When the reaction Hf(NMe2)4 → Hf(NMe2)3* + NMe2* (Hf(NMe2)4 = tetrakis(dimethylamido)hafnium) at a full inhibitor layer of (dimethylamino)trimethylsilane (bound by SiMe3(NMe2) + H* → SiC3H9* + C2H7N; 2.8 per nm²) on hydroxylated wurtzite ZnO(0001), with 5.6 bridging OH per nm² (1.44 nm² cell, gas at 10 Pa) is calculated with transition-state theory on rev-vdW-DF2//r2SCAN+rVV10 (remark: not checked against measurements; an unconfirmed saddle; in the adsorbed product the ligand only bridges to the surface; the polar slab has an unscreened field; the product can fall back, so it assumes a further step that takes 1 s; with estimated vibrations), the log10 of the net rate per site in s⁻¹, ignoring competing reactions (150 °C) is -36.8, the log10 of the net rate per site in s⁻¹, ignoring competing reactions (250 °C) is -33.7 and the log10 of the net rate per site in s⁻¹, ignoring competing reactions (350 °C) is -31.6. We ran transition-state theory on rev-vdW-DF2//r2SCAN+rVV10 on the reaction LaCp3 → La(C5H5)2* + C5H5* (LaCp3 = tris(cyclopentadienyl)lanthanum) at a full inhibitor layer of aniline (bound by aniline → C6H6N* + ½ H2; 4.5 per nm²) on clean TiN(100) (1.78 nm² cell, gas at 10 Pa) (remark: not checked against measurements; a surface atom is drawn up, over an unknown barrier; from a constrained structure, not a true saddle; its electronic state is in doubt; the final products' energy is unknown; with estimated vibrations) and found that its log10 of the net rate per site in s⁻¹, ignoring competing reactions (150 °C) is -88.3, its log10 of the net rate per site in s⁻¹, ignoring competing reactions (250 °C) is -71.6 and its log10 of the net rate per site in s⁻¹, ignoring competing reactions (350 °C) is -60.3. We ran transition-state theory on ωB97M-V//r2SCAN+rVV10 on the reaction O-H* + HfCl4 → O-HfCl3* + HCl at a full inhibitor layer of (dimethylamino)trimethylsilane (bound by SiMe3(NMe2) → SiC3H9* + C2H6N*; 0.7 per nm²) on dried a-SiO2 with strained, exposed Si sites and 1.4 free OH/nm² (1.45 nm² cell, gas at 10 Pa) (remark: not checked against measurements; one patch of a glass that a learned potential made; the slab has a lower form; with estimated vibrations) and found that its log10 of the net rate per site in s⁻¹, ignoring competing reactions (150 °C) is 3.4, its log10 of the net rate per site in s⁻¹, ignoring competing reactions (250 °C) is 2.7 and its log10 of the net rate per site in s⁻¹, ignoring competing reactions (350 °C) is 2.2. We ran transition-state theory on rev-vdW-DF2//r2SCAN+rVV10 on the reaction N-H* + Si(NCO)4 → N-Si(NCO)3* + HNCO on NH2/NH-terminated amorphous Si3N4 (4.3 NH2/nm², 4.3 NH/nm²) (1.16 nm² cell, gas at 10 Pa) (remark: this method missed its lab check on sticking probabilities; its edge-sharing tetrahedra may be unusually reactive; one patch of a glass that a learned potential made; the slab has a lower form) and found that its log10 of the net rate per site in s⁻¹, ignoring competing reactions (150 °C) is -0.4, its log10 of the net rate per site in s⁻¹, ignoring competing reactions (250 °C) is -1.1, its log10 of the net rate per site in s⁻¹, ignoring competing reactions (350 °C) is -1.6 and its log10 of the net rate per site in s⁻¹, ignoring competing reactions (450 °C) is -2.0. We ran transition-state theory on r2SCAN+rVV10 on the reaction C4H9S* → C4H8 + S* + H* at a full inhibitor layer of butanethiol (bound by BuSH → C4H9S* + ½ H2; 5.3 per nm²) on W(110)-(2×1)-O (0.5 ML, threefold hollow sites) (1.70 nm² cell) (remark: this method missed its lab check on layers' densities and losses; a higher saddle may lie on the way; the loss may only thin the layer; with estimated vibrations) and found that its log10 of the net rate per site in s⁻¹, ignoring competing reactions (150 °C) is -7.0, its log10 of the net rate per site in s⁻¹, ignoring competing reactions (250 °C) is -3.0, its log10 of the net rate per site in s⁻¹, ignoring competing reactions (350 °C) is -0.3 and its log10 of the net rate per site in s⁻¹, ignoring competing reactions (450 °C) is 1.6. We ran transition-state theory on rev-vdW-DF2//r2SCAN+rVV10 on the reaction HfCp(NMe2)3 → Hf(C5H5)(NMe2)2* + NMe2* (HfCp(NMe2)3 = (cyclopentadienyl)tris(dimethylamido)hafnium) at a full inhibitor layer of isopropanol (bound by iPrOH → C3H7O* + ½ H2; 3.4 per nm²), less one molecule per cell, on bare Cu(111) (1.48 nm² cell, gas at 10 Pa) (remark: not checked against measurements; a lower path may exist; the inhibitors move aside, over an unknown barrier; the product can fall back, so it assumes a further step that takes 1 s; with estimated vibrations) and found that its log10 of the net rate per site in s⁻¹, ignoring competing reactions (150 °C) is -31.9, its log10 of the net rate per site in s⁻¹, ignoring competing reactions (250 °C) is -29.1 and its log10 of the net rate per site in s⁻¹, ignoring competing reactions (350 °C) is -27.2. We ran transition-state theory on ωB97M-V//r2SCAN+rVV10 on the reaction Si-H* + Si3H8 → Si-SiH3* + SiH3(SiH3) on Si(110) at 1 ML H coverage (one H on every top-layer Si) (1.25 nm² cell, gas at 10 Pa) (remark: r2SCAN+rVV10 missed its lab check on sticking probabilities) and found that its log10 of the net rate per site in s⁻¹, ignoring competing reactions (150 °C) is -28.8, its log10 of the net rate per site in s⁻¹, ignoring competing reactions (250 °C) is -23.4, its log10 of the net rate per site in s⁻¹, ignoring competing reactions (350 °C) is -19.7 and its log10 of the net rate per site in s⁻¹, ignoring competing reactions (450 °C) is -17.0. We ran transition-state theory on rev-vdW-DF2//r2SCAN+rVV10 on the reaction Ru(tmm)(CO)3 → Ru(tmm)(CO)2* + CO (Ru(tmm)(CO)3 = tricarbonyl(trimethylenemethane)ruthenium) on pristine amorphous HfO2 (1.19 nm² cell, gas at 10 Pa) (remark: this method missed its lab check on sticking probabilities; one patch of a glass that a learned potential made; the adsorbed molecule has a nearly broken bond) and found that its log10 of the net rate per site in s⁻¹, ignoring competing reactions (150 °C) is -6.7, its log10 of the net rate per site in s⁻¹, ignoring competing reactions (250 °C) is -5.6, its log10 of the net rate per site in s⁻¹, ignoring competing reactions (350 °C) is -4.8 and its log10 of the net rate per site in s⁻¹, ignoring competing reactions (450 °C) is -4.3. When the reaction Ru(EtCp)2 → C14H17Ru* + H* (by C-H scission; Ru(EtCp)2 = bis(ethylcyclopentadienyl)ruthenium) on disordered RuO2 layer on Ru(0001), with 3.8 OH per nm² (a model of ruthenium's native oxide) (1.57 nm² cell, gas at 10 Pa) is calculated with transition-state theory on rev-vdW-DF2//r2SCAN+rVV10 (remark: this method missed its lab check on sticking probabilities; a by-product's leaving isn't counted; an approximate top, which may be no true saddle; its electronic state is in doubt; one patch of a glass that a learned potential made; the product can fall back, so it assumes a further step that takes 1 s), the log10 of the net rate per site in s⁻¹, ignoring competing reactions (150 °C) is 2.0, the log10 of the net rate per site in s⁻¹, ignoring competing reactions (250 °C) is -0.3, the log10 of the net rate per site in s⁻¹, ignoring competing reactions (350 °C) is -2.6 and the log10 of the net rate per site in s⁻¹, ignoring competing reactions (450 °C) is -4.2. When the reaction MoCl5 → MoCl4* + Cl* at a full inhibitor layer of phenylphosphonic acid (bound by PhPO3H2 + OH* → PC6H6O3* + H2O; 3.6 per nm²) on amorphous Al2O3 with 7.2 OH per nm² (1.11 nm² cell, gas at 10 Pa) is calculated with transition-state theory on HSE06-D3(BJ)//r2SCAN+rVV10 (remark: not checked against measurements; a higher saddle may lie on the way; an unconfirmed saddle; one patch of a glass that a learned potential made; the product can fall back, so it assumes a further step that takes 1 s; the slab has a lower form; with estimated vibrations), the log10 of the net rate per site in s⁻¹, ignoring competing reactions (250 °C) is -22.4, the log10 of the net rate per site in s⁻¹, ignoring competing reactions (400 °C) is -20.5 and the log10 of the net rate per site in s⁻¹, ignoring competing reactions (550 °C) is -19.2. We ran transition-state theory on r2SCAN+rVV10 on the reaction O-H* + HfCl4 → O-HfCl3* + HCl at a full inhibitor layer of pyridine (bound by pyridine → C5H4N* + H*; 2.0 per nm²) on amorphous MoO3 with 4.1 × 10¹⁴ OH/cm² (model of Mo native oxide) (1.46 nm² cell, gas at 10 Pa) (remark: not checked against measurements; a structure isn't fully relaxed; from a constrained structure, not a true saddle; its electronic state is in doubt; one patch of a glass that a learned potential made; with estimated vibrations) and found that its log10 of the net rate per site in s⁻¹, ignoring competing reactions (150 °C) is 3.4. When the reaction Mo(cht)(CO)3 → Mo(cht)(CO)2* + CO (Mo(cht)(CO)3 = tricarbonyl(cycloheptatriene)molybdenum) on m-ZrO2(-111) hydroxylated with 4.5 bridging OH nm⁻² (1.33 nm² cell, gas at 10 Pa) is calculated with transition-state theory on optB88-vdW//r2SCAN+rVV10 (remark: r2SCAN+rVV10 missed its lab check on sticking probabilities; a lower, reacted state exists; includes a rearrangement of the surface; the saddle may be that of another motion; with estimated vibrations), the log10 of the net rate per site in s⁻¹, ignoring competing reactions (150 °C) is -11.8, the log10 of the net rate per site in s⁻¹, ignoring competing reactions (250 °C) is -9.9, the log10 of the net rate per site in s⁻¹, ignoring competing reactions (350 °C) is -8.6 and the log10 of the net rate per site in s⁻¹, ignoring competing reactions (450 °C) is -7.7. When the reaction O-H* + SiMe2(NMe2)2 → O-SiMe2(NMe2)* + HNMe2 (SiMe2(NMe2)2 = bis(dimethylamino)dimethylsilane) on wurtzite CoO(0001) with 5.7 bridging OH per nm² (a model of cobalt's native oxide) (1.40 nm² cell, gas at 10 Pa) is calculated with transition-state theory on rev-vdW-DF2//r2SCAN+rVV10 (remark: this method missed its lab check on sticking probabilities; a lower path may exist; includes a rearrangement of the surface; this method nearly closes the oxide's gap; with estimated vibrations), the log10 of the net rate per site in s⁻¹, ignoring competing reactions (150 °C) is -4.9, the log10 of the net rate per site in s⁻¹, ignoring competing reactions (250 °C) is -4.6, the log10 of the net rate per site in s⁻¹, ignoring competing reactions (350 °C) is -4.3 and the log10 of the net rate per site in s⁻¹, ignoring competing reactions (450 °C) is -4.1. When the reaction C6H11* + H2O → C6H12O + H* at a full inhibitor layer of 3-hexyne (bound by hexyne + H* → C6H11*; 2.7 per nm²) on amorphous WO3 with 4.1 × 10¹⁴ OH/cm² (model of W native oxide) (1.46 nm² cell, gas at 10 Pa) is calculated with transition-state theory on rev-vdW-DF2//r2SCAN+rVV10 (remark: r2SCAN+rVV10 missed its lab check on layers' densities and losses; an approximate top, which may be no true saddle; one patch of a glass that a learned potential made; the loss may only thin the layer; with estimated vibrations), the log10 of the net rate per site in s⁻¹, ignoring competing reactions (150 °C) is -19.9, the log10 of the net rate per site in s⁻¹, ignoring competing reactions (250 °C) is -15.6, the log10 of the net rate per site in s⁻¹, ignoring competing reactions (350 °C) is -12.7 and the log10 of the net rate per site in s⁻¹, ignoring competing reactions (450 °C) is -10.6. When the reaction MoO2Cl2 → MoOCl2(H)* + O* (in which the surface's Si-Ge bond parts, with what it took from the surface in brackets) at a full inhibitor layer of (dimethylamino)trimethylsilane (bound by SiMe3(NMe2) + H* → SiC3H9* + C2H7N; 3.3 per nm²), less one molecule per cell, on Si0.5Ge0.5(100) whose mixed Si-Ge dimers bear OH on Si and H on Ge, on alternating sides of the row (1.22 nm² cell, gas at 10 Pa) is calculated with transition-state theory on r2SCAN+rVV10 (remark: not checked against measurements; a structure isn't fully relaxed; from a constrained structure, not a true saddle; one random arrangement of the alloy; other bonds change too; the product can fall back, so it assumes a further step that takes 1 s; with estimated vibrations), the log10 of the net rate per site in s⁻¹, ignoring competing reactions (250 °C) is -6.0, the log10 of the net rate per site in s⁻¹, ignoring competing reactions (400 °C) is -6.4 and the log10 of the net rate per site in s⁻¹, ignoring competing reactions (550 °C) is -7.9. When the reaction [C6H17N2Si]* + Ru(cymene)(chd) → [C6H17N2Si]Ru(cymene)* + chd (Ru(cymene)(chd) = (1,3-cyclohexadiene)(p-cymene)ruthenium) at a full inhibitor layer of bis(dimethylamino)dimethylsilane (bound by SiMe2(NMe2)2 → SiC6H17N2* + ½ H2; 1.9 per nm²) on pristine Ru(0001) (1.57 nm² cell, gas at 10 Pa) is calculated with transition-state theory on optB88-vdW//r2SCAN+rVV10 (remark: not checked against measurements; no saddle was found; the products lie above the transition state; with estimated vibrations), the log10 of the net rate per site in s⁻¹, ignoring competing reactions (150 °C) is -26.3, the log10 of the net rate per site in s⁻¹, ignoring competing reactions (250 °C) is -20.9 and the log10 of the net rate per site in s⁻¹, ignoring competing reactions (350 °C) is -17.3.